Calculated properties

With r2SCAN + transition-state theory with a kT/h prefactor, we obtain for a germanium dangling bond with two Si back-bonds and one Ge back-bond near the SiO2/Si0.75Ge0.25(001) interface, Si0.75Ge0.25 relaxed (0.9 Å into the Si0.75Ge0.25 from interface 1, total charge 0, reaction: Ge-H → bare Ge + H in a nearby bond) (remark: one path at one site in one model; the products have a lower arrangement; the same calculation in HSE06 missed its lab check) a log10 of the backward rate constant in s⁻¹, including ZPE correction, at 125 °C of 10.2 and a log10 of the backward rate constant in s⁻¹, including ZPE correction, at 400 °C of 11.6.
With r2SCAN+rVV10 + transition-state theory with a kT/h prefactor, we obtain for a Si dangling bond (backed by two Si and one O) near the interface of HfO2/SiO2 on Si(001) (model 2) (0.5 Å into the Si from interface 1, the upper (001) face of Si against SiO2, total charge 0, reaction: Si• + NH3 → Si-NH2 + H) (remark: one path at one site in one model; the bonds that change differ from those named; the released atom ends up bonded, not free; not checked against measurements) a log10 of the backward rate constant in s⁻¹, including ZPE correction, at 125 °C of -3.9 and a log10 of the backward rate constant in s⁻¹, including ZPE correction, at 400 °C of 3.2.
Calculations on a Si dangling bond (backed by three O) near the interface of SiO2 on Si(110) (4.3 Å into the amorphous SiO2 from interface 2, total charge 0, reaction: Si• + NH3 → Si-NH2 + H) with RPBE + transition-state theory with a kT/h prefactor (remark: one path at one site in one model; the bonds that change differ from those named; not checked against measurements) yield a log10 of the backward rate constant in s⁻¹, including ZPE correction, at 125 °C of 10.7 and a log10 of the backward rate constant in s⁻¹, including ZPE correction, at 400 °C of 11.8.